HSE06 predicts that C-site O neighboring the H interstitial in 4H-silicon carbide in P6_3mc (4H polytype, charge 0, spin 1/2, on the quasi-cubic site of C, about C1 symmetry, nucleus: Si with 4 C at 1.88 to 1.89 Å, 3.05 Å from the atom with the most spin) (remark: this charge is never the stable one; rough, as it's sensitive to the k-mesh; the isotropic part lacks core polarization) has a ²⁹Si isotropic hf coupling (Axx + Ayy + Azz)/3 of -31.0 MHz and a silicon-29 dipolar hyperfine coupling constant (A∥ − A_iso)/2 of -0.69 MHz.
HSE06 predicts that the Fe interstitial in beta-silicon nitride in P6_3/m (charge 0, spin 1, about S6 symmetry, nucleus: Si with 4 N at 1.73 to 1.75 Å, 2.77 Å from the atom with the most spin, mean of 6 alike) (remark: the isotropic part lacks core polarization) has a ²⁹Si isotropic hf coupling (Axx + Ayy + Azz)/3 of 1.57 MHz and a silicon-29 dipolar hyperfine coupling constant (A∥ − A_iso)/2 of -0.47 MHz.
PBEsol on HSE06 geometries gives interstitial Ru in diamond cubic Si in Fd-3m (charge -1, spin 1/2, about D2d symmetry, nucleus: Si with 4 Si at 2.36 Å, 6.09 Å from the atom with the most spin, mean of 8 alike) (remark: the isotropic part lacks core polarization) a ²⁹Si isotropic hf coupling (Axx + Ayy + Azz)/3 of 1.80 MHz and a silicon-29 dipolar hyperfine coupling constant (A∥ − A_iso)/2 of -0.50 MHz.
DD-PBE0 on HSE06 geometries predicts that a vacancy of O next to a vacancy of Si in Si2N2O in Cmc21 (charge 0, spin 1, about C1 symmetry, nucleus: Si with 1 O at 1.63 Å and 3 N at 1.69 to 1.74 Å, 1.69 Å from the atom with the most spin, the lower in isotropic coupling's size of 2 such) (remark: the ground state is unsure; the isotropic part lacks core polarization) has a ²⁹Si isotropic hf coupling (Axx + Ayy + Azz)/3 of 16.2 MHz and a silicon-29 dipolar hyperfine coupling constant (A∥ − A_iso)/2 of -1.32 MHz.
HSE06 gives the C interstitial in alpha-quartz silica (charge -1, spin 1/2, about C1 symmetry, nucleus: Si with 5 O at 1.64 to 1.84 Å, 3.01 Å from the atom with the most spin) (remark: the isotropic part lacks core polarization) a ²⁹Si isotropic hf coupling (Axx + Ayy + Azz)/3 of -34.3 MHz and a silicon-29 dipolar hyperfine coupling constant (A∥ − A_iso)/2 of -3.23 MHz.
PBEsol on HSE06 geometries predicts that a missing O atom neighboring a missing O atom in hafnium silicate in I4_1/amd (charge +1, spin 1/2, about C2v symmetry, nucleus: Si with 2 O at 1.66 Å, with the most spin) (remark: the isotropic part lacks core polarization) has a ²⁹Si isotropic hf coupling (Axx + Ayy + Azz)/3 of 35.9 MHz and a silicon-29 dipolar hyperfine coupling constant (A∥ − A_iso)/2 of -34.5 MHz.